Simulation summary

Crystal	Symmetry	Method	Bulk modulus [GPa]
Cd₃Se₄Te₄Zn₅	#160	PET-OMAD-S (machine-learned potential)	49